Relaxed structures from a DFT study of the reaction BH3 → BH2* + H* (dissociative adsorption) on bare Pt(111)

They can include metastable forms and reference structures, such as a clean host or a free molecule. Learned potentials proposed many of the starting structures, and made any amorphous part.

A slab (BH3Pt64), relaxed in r2SCAN+rVV10 with the first 32 atoms held:
68
Lattice="11.1024 0 0 -5.5512 9.615 0 0 0 25" pbc="T T F"
Pt 0 1.603 6
Pt 2.776 1.603 6
Pt 5.551 1.603 6
Pt 8.327 1.603 6
Pt -1.388 4.006 6
Pt 1.388 4.006 6
Pt 4.163 4.006 6
Pt 6.939 4.006 6
Pt -2.776 6.41 6
Pt 0 6.41 6
Pt 2.776 6.41 6
Pt 5.551 6.41 6
Pt -4.163 8.814 6
Pt -1.388 8.814 6
Pt 1.388 8.814 6
Pt 4.163 8.814 6
Pt 1.388 0.801 8.266
Pt 4.163 0.801 8.266
Pt 6.939 0.801 8.266
Pt 9.715 0.801 8.266
Pt 0 3.205 8.266
Pt 2.776 3.205 8.266
Pt 5.551 3.205 8.266
Pt 8.327 3.205 8.266
Pt -1.388 5.609 8.266
Pt 1.388 5.609 8.266
Pt 4.163 5.609 8.266
Pt 6.939 5.609 8.266
Pt -2.776 8.012 8.266
Pt 0 8.012 8.266
Pt 2.776 8.012 8.266
Pt 5.551 8.012 8.266
Pt 1.388 2.404 10.506
Pt 4.168 2.398 10.503
Pt 6.939 2.435 10.546
Pt 9.71 2.399 10.503
Pt 0.002 4.814 10.503
Pt 2.773 4.814 10.503
Pt 5.555 4.81 10.536
Pt 8.322 4.81 10.536
Pt -1.415 7.195 10.546
Pt 1.388 7.218 10.499
Pt 4.191 7.195 10.546
Pt 6.939 7.206 10.536
Pt -2.769 9.613 10.503
Pt 0.005 9.612 10.499
Pt 2.771 9.612 10.499
Pt 5.545 9.614 10.503
Pt 0.005 1.605 12.799
Pt 2.771 1.605 12.799
Pt 5.532 1.563 12.803
Pt 8.344 1.563 12.803
Pt -1.337 3.976 12.766
Pt 1.387 4 12.798
Pt 4.111 3.976 12.766
Pt 0.043 6.414 12.802
Pt 2.731 6.415 12.802
Pt -1.363 8.849 12.802
Pt 1.387 8.814 12.807
Pt -4.163 8.873 12.766
Pt 4.138 8.85 12.802
Pt 6.938 3.884 12.86
Pt -2.67 6.471 12.861
Pt 5.445 6.471 12.861
B 6.938 5.608 14.087
H 6.938 4.364 14.569
H -3.082 6.234 14.566
H 5.856 6.234 14.565

A slab (BH3Pt64), relaxed in r2SCAN+rVV10 with the first 32 atoms held:
68
Lattice="11.1024 0 0 -5.5512 9.615 0 0 0 25" pbc="T T F"
Pt 0 1.603 6
Pt 2.776 1.603 6
Pt 5.551 1.603 6
Pt 8.327 1.603 6
Pt -1.388 4.006 6
Pt 1.388 4.006 6
Pt 4.163 4.006 6
Pt 6.939 4.006 6
Pt -2.776 6.41 6
Pt 0 6.41 6
Pt 2.776 6.41 6
Pt 5.551 6.41 6
Pt -4.163 8.814 6
Pt -1.388 8.814 6
Pt 1.388 8.814 6
Pt 4.163 8.814 6
Pt 1.388 0.801 8.266
Pt 4.163 0.801 8.266
Pt 6.939 0.801 8.266
Pt 9.715 0.801 8.266
Pt 0 3.205 8.266
Pt 2.776 3.205 8.266
Pt 5.551 3.205 8.266
Pt 8.327 3.205 8.266
Pt -1.388 5.609 8.266
Pt 1.388 5.609 8.266
Pt 4.163 5.609 8.266
Pt 6.939 5.609 8.266
Pt -2.776 8.012 8.266
Pt 0 8.012 8.266
Pt 2.776 8.012 8.266
Pt 5.551 8.012 8.266
Pt 0 0.004 10.511
Pt 5.551 0.003 10.491
Pt -1.385 2.402 10.511
Pt 1.385 2.402 10.511
Pt 4.159 2.417 10.534
Pt 6.944 2.417 10.534
Pt 0 4.811 10.501
Pt 2.785 4.797 10.534
Pt 5.551 4.807 10.529
Pt 8.318 4.796 10.534
Pt -1.39 7.21 10.491
Pt 1.39 7.21 10.491
Pt 4.178 7.209 10.534
Pt 6.925 7.209 10.534
Pt -2.773 9.613 10.501
Pt 2.773 9.613 10.501
Pt 5.55 1.54 12.779
Pt 0 1.602 12.805
Pt 2.757 1.576 12.8
Pt 8.345 1.574 12.801
Pt -1.354 4.003 12.8
Pt 1.354 4.004 12.799
Pt -2.72 6.441 12.778
Pt 0 6.413 12.791
Pt 2.721 6.443 12.778
Pt -4.148 8.844 12.801
Pt -1.386 8.813 12.79
Pt 1.385 8.813 12.791
Pt 4.15 8.844 12.8
Pt 4.096 3.969 12.864
Pt 7.006 3.967 12.863
Pt 5.553 6.488 12.863
B 5.553 4.808 14.158
H 4.456 4.177 14.597
H 6.637 4.18 14.607
H 5.55 6.065 14.605

A slab (BH3Pt64), relaxed in r2SCAN+rVV10 with the first 32 atoms held:
68
Lattice="11.1024 0 0 -5.5512 9.615 0 0 0 25" pbc="T T F"
Pt 0 1.602 6
Pt 2.776 1.602 6
Pt 5.551 1.602 6
Pt 8.327 1.602 6
Pt -1.388 4.006 6
Pt 1.388 4.006 6
Pt 4.163 4.006 6
Pt 6.939 4.006 6
Pt -2.776 6.41 6
Pt 0 6.41 6
Pt 2.776 6.41 6
Pt 5.551 6.41 6
Pt -4.163 8.814 6
Pt -1.388 8.814 6
Pt 1.388 8.814 6
Pt 4.163 8.814 6
Pt 1.388 0.801 8.266
Pt 4.163 0.801 8.266
Pt 6.939 0.801 8.266
Pt 9.715 0.801 8.266
Pt 0 3.205 8.266
Pt 2.776 3.205 8.266
Pt 5.551 3.205 8.266
Pt 8.327 3.205 8.266
Pt -1.388 5.609 8.266
Pt 1.388 5.609 8.266
Pt 4.163 5.609 8.266
Pt 6.939 5.609 8.266
Pt -2.776 8.012 8.266
Pt 0 8.012 8.266
Pt 2.776 8.012 8.266
Pt 5.551 8.012 8.266
Pt 1.387 2.404 10.505
Pt 4.167 2.398 10.502
Pt 6.938 2.435 10.545
Pt 9.709 2.398 10.502
Pt 0.001 4.814 10.502
Pt 2.773 4.814 10.503
Pt 5.555 4.81 10.535
Pt 8.321 4.81 10.536
Pt -1.415 7.196 10.545
Pt 1.387 7.217 10.499
Pt 4.19 7.195 10.546
Pt 6.938 7.205 10.536
Pt -2.769 9.613 10.502
Pt 0.005 9.612 10.499
Pt 2.769 9.611 10.499
Pt 5.544 9.613 10.502
Pt 0.003 1.604 12.797
Pt 2.769 1.605 12.797
Pt 5.532 1.562 12.802
Pt 8.343 1.562 12.802
Pt -1.338 3.976 12.764
Pt 1.386 4 12.797
Pt 4.11 3.976 12.765
Pt 0.042 6.414 12.802
Pt 2.73 6.414 12.803
Pt -1.363 8.849 12.802
Pt 1.386 8.813 12.808
Pt 4.135 8.849 12.802
Pt -4.165 8.873 12.764
Pt 6.937 3.884 12.86
Pt -2.672 6.471 12.859
Pt 5.443 6.47 12.86
B 6.938 5.608 14.086
H 6.938 4.358 14.565
H -3.086 6.231 14.568
H 5.852 6.233 14.563

A slab (BH3Pt64), relaxed in r2SCAN+rVV10 with the first 32 atoms held:
68
Lattice="11.1024 0 0 -5.5512 9.615 0 0 0 25" pbc="T T F"
Pt 0 1.603 6
Pt 2.776 1.603 6
Pt 5.551 1.603 6
Pt 8.327 1.603 6
Pt -1.388 4.006 6
Pt 1.388 4.006 6
Pt 4.163 4.006 6
Pt 6.939 4.006 6
Pt -2.776 6.41 6
Pt 0 6.41 6
Pt 2.776 6.41 6
Pt 5.551 6.41 6
Pt -4.163 8.814 6
Pt -1.388 8.814 6
Pt 1.388 8.814 6
Pt 4.163 8.814 6
Pt 1.388 0.801 8.266
Pt 4.163 0.801 8.266
Pt 6.939 0.801 8.266
Pt 9.715 0.801 8.266
Pt 0 3.205 8.266
Pt 2.776 3.205 8.266
Pt 5.551 3.205 8.266
Pt 8.327 3.205 8.266
Pt -1.388 5.609 8.266
Pt 1.388 5.609 8.266
Pt 4.163 5.609 8.266
Pt 6.939 5.609 8.266
Pt -2.776 8.012 8.266
Pt 0 8.012 8.266
Pt 2.776 8.012 8.266
Pt 5.551 8.012 8.266
Pt 5.568 0.027 10.531
Pt 8.333 0.001 10.502
Pt -1.385 2.398 10.502
Pt 1.406 2.398 10.501
Pt 0.009 4.797 10.499
Pt 2.807 4.789 10.506
Pt 8.312 4.78 10.532
Pt -4.151 7.199 10.505
Pt -1.377 7.205 10.499
Pt 1.401 7.208 10.499
Pt 4.178 7.198 10.502
Pt -5.541 9.609 10.504
Pt -2.759 9.611 10.504
Pt 4.193 2.398 10.568
Pt 6.925 2.412 10.599
Pt 5.571 4.785 10.568
Pt 0.026 1.59 12.785
Pt 2.758 1.573 12.787
Pt 8.391 1.566 12.78
Pt -1.331 3.996 12.785
Pt 1.422 3.995 12.787
Pt -2.734 6.413 12.782
Pt 0.034 6.39 12.786
Pt 2.802 6.386 12.787
Pt 5.568 6.44 12.788
Pt -4.14 8.8 12.786
Pt -1.369 8.777 12.781
Pt 1.425 8.77 12.785
Pt 4.187 8.797 12.785
Pt 4.148 4.015 12.898
Pt 5.574 1.528 13.002
Pt 7.014 4.024 13.004
B 5.481 3.244 14.249
H 7.479 4.335 14.45
H 5.539 0.978 14.451
H 5.393 3.294 15.436
